According to r2SCAN+rVV10, a surface C atom (bonded to H and 2 Si, and to O of the adsorbate; 0.3 Å above the adsorbate-free surface's top heavy atom) beside adsorbed atomic O on 4H-SiC(000-1), with one H on each top C atom (coverage 1.02 per nm²) (remark: at best metastable, as a reacted form is lower; a bond of the surface opens) has a C–H bond length of 1.10 Å, a C–Si bond length of 1.87 Å and a substrate–adsorbate bond distance d(C–O) of 1.40 Å. At the r2SCAN+rVV10 level, a C atom (in a molecule with no bond to the surface; bonded to 3 H and C; one of 3 alike) of intact adsorbed PEt3 on OH-terminated α-cristobalite SiO2(101) bearing 4.9 single Si–OH groups per square nanometer (coverage = 0.61/nm2) shows a C–H bond length of 1.09 Å, a C-C bond distance of 1.52 Å and a z − z(top heavy atom of the adsorbate-free surface) of 2.3 Å. According to r2SCAN+rVV10, a C atom (bonded to H, 2 C and Hf; C-C 1.46 Å, C-Hf 2.42 Å) of intact adsorbed HfCp2Cl2 on hydroxylated monoclinic ZrO2(-111), with 4.5 bridging OH per nm² (coverage 0.75 per nm²) (remark: partly dissociated, with a bond stretched by over 18%; at best metastable, as a reacted form is lower; a bond of the surface opens) has a C–H bond length of 1.09 Å and a z − z(top heavy atom of the adsorbate-free surface) of 1.5 Å. At the r2SCAN+rVV10 level, a C atom (in C2H7O3Sn; bonded to 3 H and O; one of 2 alike) of the adsorbed product of the step O-Sn(OMe)3* + H2O → O-Sn(OH)(OMe)2* + MeOH (earlier: Sn(OMe)4 monomer binds at O-H and loses OMe as MeOH) on hydroxylated wz-ZnO(0001) (5.6 μ-OH nm⁻²) (coverage = 0.92/nm2) (remark: the slab has an unscreened polarization field; the product may have lower forms) shows a C–H bond length of 1.10 Å, a C–O bond length of 1.40 Å and a z − z(top heavy atom of the adsorbate-free surface) of 2.0 Å.